* polar Pca2_1 HfO2(001) slab between the (111) faces of two gold electrodes shorted together, MFM stack with abrupt interfaces, single-domain FE of 8 cation layers, FCC gold strained to the FE lattice, P counted from nonpolar cubic fluorite: PBEsol on r²SCAN+rVV10 geometries (remark: the same calculation in r2SCAN+rVV10 missed its lab check; an electrode reconstructed; includes any change in the interface's bonding) n-type SBH difference between polarization states (away from minus toward the electrode) 0.00 eV
* short-circuited Rh/o-Hf0.5Zr0.5O2/Rh heterostructure (polar Pca2_1 phase, all layers (111)-oriented), 8-cation-layer film, cation-ordered, fcc Rh electrodes strained to the film's lattice, monodomain, sharp interfaces, polarization referenced to the cubic fluorite phase: LDA on r²SCAN+rVV10 geometries (remark: the same calculation in r2SCAN+rVV10 missed its lab check; includes any change in the interface's bonding) n-type SBH difference between polarization states (away from minus toward the electrode) -0.09 eV
* Al(111)/wz-AlN(0001)/Al(111) heterostructure under short-circuit conditions, 8 cation layers thick, fcc Al strained to match the film, abrupt interfaces, single domain: r²SCAN+rVV10 (remark: this method missed its lab check; an electrode reconstructed; includes any change in the interface's bonding) n-type SBH difference between polarization states (away from minus toward the electrode) -0.09 eV, electron barrier for polarization away from the electrode minus that for polarization toward it, with the difference scaled to a thick film -0.09 eV, effective electrode screening length (λ_eff) -0.003 Å
* polar Pca2_1 Hf0.5Zr0.5O2(111) slab between the (0001) faces of two ruthenium electrodes shorted together, 6 cation planes thick, ordered alloy, hcp Ru strained to fit the film, abrupt single-domain model, polarization counted from cubic fluorite, with 1/2 H added for each outermost cation at its top interface, at the bottom electrode: TASK on r²SCAN+rVV10 geometries (remark: the same calculation in r2SCAN+rVV10 missed its lab check; includes any change in the interface's bonding) n-type SBH difference between polarization states (away from minus toward the electrode) -0.20 eV
* shorted metal-insulator-metal capacitor with CoAl(110) electrodes and a wurtzite AlN(0001) dielectric, 8 cation layers, CsCl-type CoAl pseudomorphic to the film, single ferroelectric domain, abrupt junctions: r²SCAN+rVV10 (remark: this method missed its lab check; includes any change in the interface's bonding) n-type SBH difference between polarization states (away from minus toward the electrode) -0.55 eV, electron barrier for polarization away from the electrode minus that for polarization toward it, with the difference scaled to a thick film -0.54 eV, effective electrode screening length (λ_eff) -0.018 Å
* polar Pca2_1 Hf0.5Zr0.5O2(001) slab between the (111) faces of two palladium electrodes shorted together, 8-cation-layer film, cation-ordered, fcc Pd electrodes strained to the film's lattice, monodomain, sharp interfaces, polarization referenced to the cubic fluorite phase: LDA on r²SCAN+rVV10 geometries (remark: the same calculation in r2SCAN+rVV10 missed its lab check; the electrode is strained by up to 5.4%; includes any change in the interface's bonding) n-type SBH difference between polarization states (away from minus toward the electrode) -0.29 eV
* a shorted capacitor of polar (Pca21) Hf0.5Zr0.5O2 (001) between C-ended TaC(111) electrodes, 8 cation planes thick, ordered alloy, rock-salt TaC strained to fit the film, single domain, polarization counted from cubic fluorite: RPBE on r²SCAN+rVV10 geometries (remark: the same calculation in r2SCAN+rVV10 missed its lab check; an electrode reconstructed; an interface reacted; includes any change in the interface's bonding) n-type SBH difference between polarization states (away from minus toward the electrode) -0.19 eV
* short-circuited thin-film capacitor of (001)-oriented P4mm PbTiO3 contacted by the RuO2 planes of two SrRuO3(001) electrodes, 17 cation planes thick, ending in PbO, cubic perovskite SrRuO3 strained to fit the film, abrupt single-domain model, with Sr in place of all the outermost cations at its top interface, at the top electrode: r²SCAN+rVV10 (remark: this method missed its lab check; carriers spilled into the film in r2SCAN+rVV10, so barriers and fields reflect a pinned band edge, not the interface; sensitive to spin; a band edge is near the Fermi level in r2SCAN+rVV10, so carriers may spill into the film; includes any change in the interface's bonding) n-type SBH difference between polarization states (away from minus toward the electrode) 1.97 eV, electron barrier for polarization away from the electrode minus that for polarization toward it, with the difference scaled to a thick film 3.56 eV, effective electrode screening length (λ_eff) 0.172 Å
* shorted Al0.67Sc0.33N thin-film capacitor (wurtzite structure, (0001) orientation) with ZrB2(0001) electrodes terminated by zirconium, 8-cation-layer monodomain film, minority cations ordered in zigzag chains, sharp interfaces, AlB2-structure ZrB2 electrodes strained to the film lattice: PBEsol on r²SCAN+rVV10 geometries (remark: the same calculation in r2SCAN+rVV10 missed its lab check; carriers spilled into the film in r2SCAN+rVV10, so barriers and fields reflect a pinned band edge, not the interface; includes any change in the interface's bonding) n-type SBH difference between polarization states (away from minus toward the electrode) -1.33 eV
* a shorted capacitor of tetragonal (P4mm) PbTiO3 (001) between IrO2-ended SrIrO3(001) electrodes, 17 cation planes thick, ending in PbO, cubic perovskite SrIrO3 strained to fit the film, abrupt single-domain model: r²SCAN+rVV10 (remark: this method missed its lab check; a band edge is near the Fermi level in r2SCAN+rVV10, so carriers may spill into the film; includes any change in the interface's bonding) n-type SBH difference between polarization states (away from minus toward the electrode) 1.10 eV, electron barrier for polarization away from the electrode minus that for polarization toward it, with the difference scaled to a thick film 1.37 eV, effective electrode screening length (λ_eff) 0.066 Å
* shorted capacitor of polar (Pca21) Hf0.5Zr0.5O2 (001) on Ti-ended TiN(111) and under W(110), 8 cation planes thick, ordered alloy, rock-salt TiN and bcc W strained to fit the film, abrupt single-domain model, polarization counted from cubic fluorite, at the bottom electrode: spin-polarized r²SCAN+rVV10 on geometries relaxed without spin (remark: the same calculation in r2SCAN+rVV10 missed its lab check; includes any change in the interface's bonding) n-type SBH difference between polarization states (away from minus toward the electrode) 0.69 eV
* short-circuited Pt(001)/PbTiO3(001)/Pt(001) capacitor with a tetragonal P4mm film, thickness 17 cation planes, terminated by TiO2, in-plane biaxial strain -2%, face-centered cubic platinum strained to match the ferroelectric, abrupt junctions, single-domain state: TASK on r²SCAN+rVV10 geometries (remark: the same calculation in r2SCAN+rVV10 missed its lab check; includes any change in the interface's bonding) n-type SBH difference between polarization states (away from minus toward the electrode) -0.16 eV